excess bromine atom in a-Ta₂N, mean of the model structures | r2SCAN on a learned potential's geometries (remark: a learned potential made the glass; too high, as those sites weren't relaxed in DFT) | median relative site energy vs. the most stable site, other sites only: 4.03 eV